{"formula": "α-cristobalite SiO2 (101) with silanol number αOH = 4.9 nm⁻² (single silanols)", "case": "C atom (in C3H7O2Si; bonded to H and 2 O) of the adsorbed product of the step O-SiMe2(NMe2)* + HCOOH → O-SiMe2(O2CH)* + HNMe2 (earlier: SiMe2(NMe2)2 binds at O-H and loses NMe2 as HNMe2), coverage = 0.61/nm2", "xc": "r2SCAN ΔSCF on r2SCAN+rVV10 geometries", "remark": "not checked against measurements; the product may have lower forms; less sure, as electrons probably drifted into a level that the hole pulls down", "C 1s core-level shift relative to C bonded to H and 2 O in gas-phase HCOOH [eV]": -0.19, "final-state (screening) part of the C 1s shift (relative to C bonded to H and 2 O in gaseous HCOOH) [eV]": -1.40}
{"formula": "bare Si(100) p(2×2) surface with tilted dimers", "case": "C atom (in C2H5S; bonded to 2 H, C and S) of reacted EtSH (split into C2H5S (on Si) and H (on Si)), coverage = 0.85/nm2", "xc": "HSE06 ΔSCF on r2SCAN+rVV10 geometries", "remark": "not checked against measurements; other products may be lower", "core-level C 1s binding-energy shift (relative to C bonded to 2 H, C and S in gaseous EtSH) [eV]": -1.36}
{"formula": "bare Ru(0001) surface", "case": "C atom (in C6H18HfN3; bonded to 3 H and N; C-N 1.44 Å) of the adsorbed product of the step Hf(NMe2)4 → Hf(NMe2)3* + NMe2*, coverage = 0.99/nm2", "xc": "r2SCAN ΔSCF on r2SCAN+rVV10 geometries", "remark": "not checked against measurements; the product may have lower forms; the hole is probably overscreened in this small cell; a charge-transfer final state, so the main line may lie higher", "binding-energy shift ΔEB of the C 1s level from that of C bound to 3 H and N in gaseous Hf[N(CH3)2]4 after addition of the adsorbate-free surface's work function φ [eV]": -0.21, "final-state (screening) part of the C 1s shift (relative to C bonded to 3 H and N in gaseous Hf(NMe2)4, after adding the adsorbate-free surface's work function) [eV]": -1.67}
{"formula": "pristine C54 TiSi2(001)", "case": "C atom (bonded to 3 H and Si; one of 3 alike) of intact adsorbed SiMe3(NMe2), coverage = 0.64/nm2", "xc": "RPBE ΔSCF on r2SCAN+rVV10 geometries", "remark": "not checked against measurements; the thin slab distorts; the surface is metastable, as it has a lower form; a bond of the surface opens; the hole is probably overscreened in this small cell; a charge-transfer final state, so the main line may lie higher", "C 1s binding energy plus the adsorbate-free surface's work function, minus the 1s binding energy of C bonded to 3 H and one Si in gas-phase Me3SiNMe2 [eV]": -0.49}